Relaxed structures from a DFT study of interstitial Be at the As core of the 90° Shockley partial in BAs (F-43m)

They can include metastable forms and reference structures, such as a clean host or a free molecule. Learned potentials proposed many of the starting structures, and made any amorphous part.

The defect in the dipole's cell (As288B288Be, charge +2), relaxed in r2SCAN:
577
Lattice="16.5858 -16.6472 0.0114 18.557 16.6472 -0.0169 0 0 13.5337" pbc="T T T"
As 17.335 -14.2 0.019
B 19.249 -13.491 0.02
As 13.287 -11.441 0.009
As 19.154 -11.417 0.014
B 15.239 -10.737 0.013
B 21.073 -10.699 0.01
As 9.278 -8.689 0.008
As 15.202 -8.653 0.01
As 21.041 -8.644 0.009
B 17.159 -7.964 0.012
As 17.176 -5.886 0.014
As 22.986 -5.911 0.01
B 24.933 -5.259 0.026
B 7.261 -5.173 0.005
B 13.259 -5.178 0.007
B 19.137 -5.2 0.014
As 24.961 -3.211 0.048
As 13.338 -3.087 0.009
As 19.214 -3.126 0.018
B 3.225 -2.428 0.019
B 15.349 -2.416 0.013
B 21.177 -2.441 0.019
As 21.33 -0.365 0.03
As 15.564 -0.338 0.026
B 23.291 0.303 0.023
B 1.005 0.358 0.03
B 17.544 0.352 0.014
As 17.785 2.426 0.013
As 23.688 2.359 0.004
As 30 2.37 0.01
As 6.492 2.49 0.004
As 12.064 2.553 0.022
B 25.788 2.958 0.029
B 19.771 3.121 0.013
B 31.943 3.128 -0.001
B 13.999 3.176 0.009
As 25.84 5.105 -0.003
As 14.078 5.229 0.007
As 19.886 5.197 0.008
B 27.834 5.826 -0.006
B 16.021 5.903 0.005
B 21.868 5.878 0.009
As 10.252 7.984 -0.009
As 16.057 7.965 0.003
As 21.906 7.964 0.003
B 12.193 8.64 0.008
B 17.998 8.66 0
B 23.876 8.652 0.003
As 12.187 10.682 0.022
As 17.983 10.733 -0.004
As 23.863 10.751 -0.003
B 14.112 11.373 -0.01
B 19.921 11.433 -0.003
As 19.846 13.512 -0.004
B 15.956 14.178 -0.013
B 26.904 -2.6 0.121
As 3 -0.334 0.061
B 6.746 0.395 0.075
B 11.603 0.568 0.294
As 27.134 -0.616 0.504
B 9.949 0.563 0.991
As 29.488 -0.549 1.531
As 9.324 2.541 1.527
B 10.28 -5.128 1.647
As 10.305 -3.007 1.588
B 7.365 5.968 1.644
As 14.412 -14.212 1.702
B 16.34 -13.498 1.707
As 16.237 -11.424 1.704
As 22.04 -11.393 1.692
B 12.254 -10.786 1.699
B 18.174 -10.729 1.704
As 12.234 -8.673 1.694
As 18.135 -8.655 1.702
As 23.932 -8.646 1.68
B 8.29 -7.971 1.701
B 14.208 -7.971 1.703
B 20.077 -7.961 1.702
B 25.876 -8.003 1.696
As 25.875 -5.975 1.708
As 14.226 -5.874 1.705
As 20.09 -5.895 1.704
As 8.292 -5.842 1.691
B 16.206 -5.195 1.707
B 22.039 -5.218 1.703
As 22.098 -3.152 1.71
As 4.25 -3.102 1.712
As 16.286 -3.112 1.713
B 29.701 -2.577 1.684
B 24.047 -2.493 1.73
B 6.207 -2.366 1.724
B 12.382 -2.356 1.683
B 18.27 -2.426 1.711
As 24.173 -0.41 1.717
As 18.439 -0.348 1.72
B 20.412 0.346 1.712
B 33.249 0.35 1.678
B 14.686 0.363 1.73
As 14.896 2.441 1.703
As 20.715 2.414 1.707
As 3.644 2.458 1.705
B 28.868 2.974 1.695
B 16.855 3.126 1.705
B 22.752 3.086 1.713
B 5.524 3.197 1.686
B 11.178 3.302 1.683
As 28.823 5.112 1.686
As 16.964 5.2 1.698
As 22.846 5.171 1.702
As 11.204 5.309 1.69
B 24.852 5.82 1.705
B 13.143 5.932 1.695
B 18.925 5.893 1.698
As 24.878 7.948 1.691
As 13.161 7.972 1.699
As 18.968 7.97 1.694
B 15.094 8.654 1.693
B 20.926 8.664 1.693
As 15.079 10.711 1.691
As 20.915 10.749 1.69
B 17.002 11.418 1.687
B 22.87 11.456 1.69
As 16.93 13.487 1.68
B 18.841 14.201 1.685
As 18.632 16.294 1.691
B 27.812 -5.332 1.752
As 27.803 -3.309 1.797
As 12.725 -0.281 1.768
B 3.973 0.378 1.765
As 26.724 2.283 1.769
As 6.037 -0.266 1.863
B 26.139 0.256 2.004
As 9.847 -0.236 3.024
B 8.354 3.276 3.249
B 9.403 -2.301 3.289
As 32.29 -0.383 3.331
B 30.249 0.31 3.301
As 8.329 5.3 3.315
As 17.335 -14.2 3.399
B 19.248 -13.489 3.403
As 13.281 -11.447 3.389
As 19.151 -11.421 3.396
B 15.236 -10.742 3.393
B 21.073 -10.719 3.391
As 9.278 -8.685 3.391
As 15.201 -8.658 3.393
As 21.036 -8.661 3.391
B 11.248 -7.957 3.381
B 17.158 -7.968 3.394
B 22.968 -7.981 3.379
As 17.176 -5.89 3.396
As 22.969 -5.941 3.391
As 11.256 -5.836 3.365
B 24.911 -5.318 3.394
B 13.249 -5.162 3.397
B 19.136 -5.202 3.396
B 7.312 -5.114 3.392
As 24.917 -3.299 3.406
As 30.646 -3.207 3.395
As 13.305 -3.064 3.408
As 19.213 -3.129 3.399
As 7.302 -2.975 3.387
B 3.208 -2.432 3.395
B 15.331 -2.409 3.41
B 21.173 -2.445 3.4
As 21.319 -0.368 3.397
As 2.98 -0.338 3.41
B 23.273 0.301 3.386
B 1.005 0.36 3.387
B 11.785 0.394 3.444
B 17.531 0.353 3.428
As 17.784 2.428 3.401
As 23.696 2.363 3.424
As 29.97 2.383 3.365
As 12.026 2.483 3.372
As 6.47 2.557 3.393
B 13.974 3.139 3.392
B 19.772 3.123 3.398
B 31.93 3.118 3.368
As 25.837 5.126 3.421
As 14.065 5.207 3.386
As 19.888 5.201 3.39
B 27.835 5.834 3.386
B 16.013 5.889 3.388
B 21.872 5.885 3.389
B 10.252 5.966 3.376
As 10.253 7.992 3.387
As 16.051 7.956 3.384
As 21.914 7.976 3.383
B 12.199 8.629 3.397
B 17.993 8.655 3.384
B 23.891 8.67 3.381
As 12.195 10.66 3.415
As 17.979 10.729 3.379
As 23.891 10.784 3.376
B 14.107 11.382 3.387
B 19.916 11.428 3.379
As 19.837 13.506 3.374
B 15.947 14.18 3.367
B 26.818 -2.602 3.501
As 15.535 -0.331 3.451
B 25.799 3.009 3.46
B 6.926 0.562 3.687
As 26.478 -0.604 3.83
B 8.569 0.554 4.398
As 9.192 2.523 4.927
As 10.292 -3.006 5.037
As 24.199 -0.565 4.969
As 29.49 -0.415 5.033
B 33.228 0.347 5.038
B 7.372 5.957 5.031
As 14.396 -14.216 5.08
B 16.332 -13.505 5.088
As 16.232 -11.429 5.087
As 22.037 -11.385 5.09
B 12.28 -10.75 5.081
B 18.17 -10.734 5.088
As 12.251 -8.653 5.074
As 18.131 -8.66 5.087
As 23.935 -8.649 5.067
B 8.288 -7.97 5.083
B 14.218 -7.96 5.083
B 20.071 -7.971 5.084
B 25.874 -7.988 5.087
As 25.874 -5.957 5.096
As 14.235 -5.87 5.083
As 20.083 -5.908 5.087
As 8.292 -5.846 5.08
B 27.814 -5.317 5.113
B 16.214 -5.194 5.088
B 22.026 -5.241 5.083
B 10.274 -5.128 5.062
As 27.802 -3.286 5.14
As 22.072 -3.191 5.09
As 4.231 -3.119 5.078
As 16.299 -3.114 5.092
B 24.011 -2.581 5.086
B 29.665 -2.51 5.073
B 6.168 -2.369 5.077
B 12.334 -2.35 5.12
B 18.283 -2.425 5.093
As 18.475 -0.347 5.103
B 20.447 0.35 5.092
B 3.855 0.374 5.115
As 14.879 2.441 5.095
As 20.717 2.422 5.09
As 26.982 2.351 5.136
As 3.64 2.464 5.085
B 16.85 3.123 5.089
B 22.734 3.103 5.089
B 28.954 3.086 5.081
B 5.528 3.216 5.088
B 11.129 3.176 5.06
As 11.177 5.237 5.063
As 16.962 5.199 5.083
As 22.841 5.186 5.083
As 28.878 5.174 5.072
B 13.124 5.893 5.078
B 18.924 5.89 5.081
B 24.839 5.862 5.087
As 13.153 7.942 5.081
As 18.967 7.968 5.076
As 24.871 7.968 5.076
B 15.089 8.636 5.074
B 20.925 8.659 5.075
As 15.081 10.694 5.069
As 20.911 10.743 5.07
B 17.001 11.416 5.068
B 22.863 11.443 5.068
As 16.932 13.491 5.061
B 18.847 14.201 5.065
As 18.639 16.295 5.053
As 5.804 -0.285 5.167
As 12.491 -0.258 5.244
B 14.565 0.37 5.153
B 27.542 0.31 5.274
As 8.675 -0.265 6.402
As 11.271 -5.854 6.747
As 30.655 -3.224 6.747
B 9.143 -2.331 6.663
As 21.406 -0.371 6.745
As 32.364 -0.377 6.74
B 23.44 0.311 6.733
B 30.413 0.297 6.707
As 23.736 2.378 6.747
B 8.349 3.256 6.66
As 8.321 5.286 6.718
B 15.954 14.178 6.748
As 17.336 -14.2 6.782
B 19.249 -13.492 6.785
As 13.287 -11.441 6.775
As 19.154 -11.418 6.78
B 15.239 -10.737 6.78
B 21.073 -10.7 6.777
As 9.282 -8.679 6.776
As 15.202 -8.652 6.777
As 21.041 -8.644 6.777
B 11.254 -7.964 6.763
B 17.16 -7.964 6.779
B 22.978 -7.96 6.763
As 17.178 -5.885 6.782
As 22.987 -5.911 6.775
B 24.934 -5.259 6.789
B 7.262 -5.171 6.771
B 13.261 -5.176 6.775
B 19.141 -5.199 6.781
As 24.964 -3.209 6.8
As 7.195 -3.077 6.765
As 13.34 -3.085 6.777
As 19.221 -3.123 6.786
B 26.912 -2.592 6.846
B 3.226 -2.428 6.784
B 15.351 -2.415 6.782
B 21.19 -2.444 6.781
As 3.001 -0.335 6.822
As 15.568 -0.337 6.797
B 1.006 0.358 6.786
B 6.746 0.394 6.841
B 17.551 0.352 6.786
As 17.787 2.427 6.782
As 29.999 2.37 6.767
As 6.492 2.49 6.771
As 12.063 2.553 6.79
B 25.812 3.028 6.767
B 19.774 3.121 6.78
B 31.942 3.126 6.766
B 13.998 3.176 6.779
As 25.842 5.142 6.762
As 14.078 5.228 6.776
As 19.886 5.198 6.775
B 27.838 5.844 6.76
B 10.25 5.947 6.753
B 16.02 5.903 6.773
B 21.868 5.88 6.774
As 10.251 7.98 6.761
As 16.057 7.966 6.769
As 21.906 7.967 6.769
B 12.198 8.624 6.771
B 17.998 8.661 6.767
B 23.875 8.659 6.768
As 12.194 10.657 6.779
As 17.983 10.733 6.762
As 23.863 10.755 6.763
B 14.112 11.37 6.753
B 19.922 11.433 6.762
As 19.847 13.511 6.76
As 27.197 -0.584 7.074
B 11.602 0.568 7.063
B 9.948 0.563 7.76
As 29.508 -0.557 8.33
As 9.323 2.541 8.295
As 23.932 -8.642 8.448
B 10.281 -5.126 8.414
As 10.305 -3.006 8.355
B 29.719 -2.586 8.446
B 33.271 0.35 8.427
B 7.365 5.971 8.412
As 16.932 13.486 8.442
B 18.844 14.201 8.448
As 18.643 16.295 8.447
As 14.423 -14.212 8.462
B 16.347 -13.496 8.471
As 16.241 -11.422 8.47
As 22.041 -11.392 8.46
B 12.258 -10.783 8.466
B 18.177 -10.726 8.471
As 12.236 -8.67 8.46
As 18.139 -8.651 8.469
B 8.291 -7.965 8.468
B 14.211 -7.968 8.47
B 20.081 -7.955 8.469
B 25.874 -7.995 8.466
As 25.875 -5.963 8.476
As 14.229 -5.871 8.472
As 20.098 -5.889 8.472
As 8.293 -5.839 8.459
B 27.819 -5.348 8.491
B 16.211 -5.192 8.474
B 22.049 -5.207 8.469
As 27.832 -3.338 8.51
As 4.25 -3.101 8.479
As 16.294 -3.109 8.481
As 22.117 -3.14 8.476
B 24.072 -2.474 8.485
B 6.207 -2.365 8.491
B 12.382 -2.355 8.451
B 18.283 -2.424 8.478
As 24.227 -0.398 8.468
As 12.725 -0.28 8.536
As 18.479 -0.348 8.474
B 20.483 0.345 8.461
B 26.153 0.307 8.54
B 3.972 0.378 8.53
B 14.687 0.364 8.498
As 26.727 2.326 8.485
As 14.897 2.442 8.472
As 20.736 2.416 8.465
As 3.644 2.459 8.471
B 28.878 2.974 8.453
B 16.857 3.127 8.472
B 22.769 3.084 8.462
B 5.524 3.198 8.453
B 11.177 3.302 8.452
As 28.83 5.116 8.451
As 16.965 5.201 8.465
As 22.852 5.174 8.461
As 11.203 5.309 8.459
B 24.852 5.846 8.463
B 13.143 5.932 8.464
B 18.926 5.893 8.465
As 13.161 7.971 8.468
As 18.968 7.971 8.461
As 24.876 7.961 8.458
B 15.094 8.654 8.46
B 20.926 8.664 8.46
As 15.08 10.711 8.455
As 20.915 10.749 8.457
B 17.003 11.417 8.452
B 22.87 11.456 8.457
As 6.036 -0.265 8.629
As 9.846 -0.236 9.791
B 8.353 3.278 10.016
B 11.249 -7.955 10.148
B 22.977 -7.962 10.146
As 11.257 -5.835 10.132
B 9.402 -2.301 10.056
As 26.957 -0.595 10.147
As 32.354 -0.379 10.092
B 30.371 0.299 10.059
As 30.003 2.371 10.117
As 12.026 2.483 10.139
B 31.948 3.123 10.129
As 8.33 5.303 10.082
B 27.838 5.835 10.148
B 10.252 5.971 10.143
As 21.915 7.974 10.149
As 17.979 10.729 10.146
As 23.89 10.785 10.146
B 19.916 11.429 10.146
As 19.837 13.506 10.141
B 15.961 14.18 10.133
As 17.338 -14.198 10.165
B 19.25 -13.486 10.17
As 13.289 -11.445 10.154
As 19.155 -11.416 10.163
B 15.241 -10.738 10.159
B 21.077 -10.711 10.158
As 9.28 -8.683 10.157
As 15.205 -8.655 10.159
As 21.043 -8.65 10.158
B 17.162 -7.964 10.161
As 17.182 -5.885 10.162
As 22.985 -5.914 10.16
B 24.928 -5.265 10.165
B 13.25 -5.161 10.163
B 19.144 -5.196 10.164
B 7.311 -5.113 10.16
As 24.961 -3.222 10.176
As 30.659 -3.212 10.157
As 13.307 -3.063 10.174
As 19.228 -3.121 10.167
As 7.301 -2.974 10.155
B 26.904 -2.615 10.195
B 3.208 -2.431 10.162
B 15.335 -2.408 10.175
B 21.195 -2.434 10.169
As 21.371 -0.358 10.167
As 2.981 -0.337 10.176
As 15.546 -0.331 10.211
B 23.343 0.315 10.173
B 1.009 0.361 10.151
B 11.785 0.394 10.211
B 17.55 0.353 10.183
As 17.791 2.428 10.163
As 23.706 2.377 10.182
As 6.47 2.558 10.16
B 25.788 3.037 10.175
B 13.974 3.141 10.159
B 19.781 3.119 10.157
As 25.835 5.145 10.171
As 14.065 5.209 10.155
As 19.891 5.198 10.154
B 16.013 5.89 10.155
B 21.875 5.882 10.153
As 10.253 7.998 10.154
As 16.051 7.957 10.151
B 12.198 8.639 10.164
B 17.993 8.655 10.151
B 23.891 8.671 10.15
As 12.194 10.674 10.178
B 14.113 11.38 10.153
B 6.925 0.563 10.455
B 8.569 0.555 11.165
B 27.804 0.406 11.547
As 9.192 2.524 11.694
As 14.404 -14.215 11.848
B 12.283 -10.755 11.846
As 12.25 -8.656 11.84
As 23.938 -8.641 11.833
B 14.218 -7.961 11.849
As 14.235 -5.871 11.849
As 8.291 -5.848 11.847
B 10.274 -5.13 11.829
As 4.23 -3.119 11.847
As 10.292 -3.007 11.804
B 29.69 -2.519 11.84
B 6.167 -2.369 11.845
As 29.608 -0.424 11.798
B 33.256 0.348 11.812
As 26.97 2.383 11.817
B 28.992 3.071 11.837
B 11.129 3.177 11.826
As 11.177 5.239 11.829
As 16.963 5.199 11.848
As 28.878 5.167 11.836
B 13.122 5.9 11.846
B 18.926 5.888 11.846
B 7.374 5.962 11.798
As 18.967 7.966 11.843
As 24.872 7.961 11.846
B 15.089 8.637 11.843
B 20.925 8.657 11.842
As 15.081 10.694 11.838
As 20.911 10.742 11.837
B 17.002 11.416 11.837
B 22.863 11.443 11.837
As 16.936 13.49 11.83
B 18.85 14.202 11.835
As 18.654 16.297 11.827
B 16.337 -13.502 11.857
As 16.235 -11.426 11.854
As 22.039 -11.382 11.857
B 18.173 -10.73 11.855
As 18.135 -8.656 11.854
B 8.288 -7.973 11.851
B 20.076 -7.963 11.851
B 25.876 -7.974 11.852
As 20.091 -5.898 11.855
As 25.877 -5.938 11.863
B 27.814 -5.286 11.881
B 16.215 -5.193 11.853
B 22.036 -5.221 11.854
As 22.098 -3.166 11.863
As 27.811 -3.245 11.911
As 16.301 -3.114 11.856
B 24.044 -2.525 11.877
B 12.335 -2.351 11.886
B 18.286 -2.424 11.857
As 24.158 -0.482 11.888
As 5.802 -0.284 11.935
As 18.479 -0.347 11.863
B 20.451 0.349 11.858
B 3.853 0.375 11.884
B 14.569 0.37 11.915
As 14.882 2.441 11.859
As 20.716 2.42 11.855
As 3.64 2.466 11.853
B 16.853 3.121 11.852
B 22.733 3.101 11.856
B 5.528 3.218 11.855
As 22.84 5.182 11.851
B 24.84 5.848 11.854
As 13.15 7.952 11.851
As 12.493 -0.259 12.008
Be 26.154 0.102 12.217
As 8.675 -0.265 13.169
B 9.142 -2.331 13.43
B 8.35 3.257 13.426
B 11.252 -7.97 13.53
B 22.978 -7.959 13.529
As 11.269 -5.858 13.514
As 30.656 -3.224 13.524
As 7.195 -3.078 13.532
As 32.38 -0.375 13.511
B 30.436 0.308 13.491
As 8.322 5.287 13.483
B 10.251 5.949 13.517
